Simulation summary

crystal  case  method  remark  IE from the bulk valence band edge (two-face mean) [eV]
antipolar Pbca Hf0.5Zr0.5O2 (100) slab in vacuum (6 cation layers)  indexed on a 10.0 × 5.2 × 5.1 Å cell, Hf and Zr in alternate planes, with 2 H2O taken up on each face per 27 Å² cell  HSE06 on r²SCAN+rVV10 geometries  this method missed its lab check; sensitive to the arrangement of H; the k-mesh can miss a band edge  8.14
free-standing (100) slab of monoclinic (P21/c) HfO2 with 6 cation layers  at +1.5% biaxial strain, bare  one-shot HSE06 on r²SCAN+rVV10 orbitals and geometries  this method missed its lab check; the k-mesh can miss a band edge  8.73
free-standing (-101) slab of monoclinic (P21/c) ZrO2 with 5 cation layers  bare  r²SCAN+rVV10  the same calculation in HSE06 missed its lab check; the k-mesh can miss a band edge  6.92